First-principles data

1. rhombohedral ordered LiTa0.25Nb0.75O3 (#146), Ti substituting for Ta, in the growth regime where the defect forms most readily: r2SCAN with HSE06 band edges formation energy with Fermi level at valence band top (charge +3) -1.99 eV, formation energy with Fermi level at valence band top (charge +2) -0.90 eV
2. orthorhombic Mn1 Rb1 Sc1 Te3 (#63): r2SCAN + SOC orbital moments (spins along b, Mn) 0.042 μB, orbital moments (spins along a, Mn) 0.041 μB
3. monoclinic Cu1 O6 Pt1 W1 (#7): r2SCAN rms displacement at 298 K (W, a) 0.056 Å, rms displacement at 298 K (W, b) 0.056 Å, rms displacement at 298 K (W, c) 0.050 Å, rms displacement at 298 K (O, a) 0.081 Å, rms displacement at 298 K (O, b) 0.081 Å, rms displacement at 298 K (O, c) 0.070 Å
4. hexagonal Cr3 Ge2 Hf1 (#194): r2SCAN + SOC magnetic anisotropy constant 0.60 MJ/m³, magnetic anisotropy field 6.0 T
5. orthorhombic Au2 Pt2 Sr5 (#64), 197Au Mössbauer parameters: r2SCAN quadrupole splitting (Au) -0.22 mm/s, field gradient Vzz (Au) -2.08 ×10²¹ V/m², field gradient's asymmetry (Au) 0.07
6. Ba2Ag (Pnma): r2SCAN resistivity times mean free path along worst axis 50.6 ×10⁻¹⁶ Ω m²
7. monoclinic Ca1 N1 (#12), T = 600 K: r2SCAN four phonon percent of heat carrying phonons scattering 8, tunnelling percent of conductivity 9
8. Ba2MnHfO6 (Fm-3m): r2SCAN + SOC orbital moments (spins along [1 1 −1], Mn) -0.020 μB, orbital moments (spins along [1 −1 0], Mn) -0.020 μB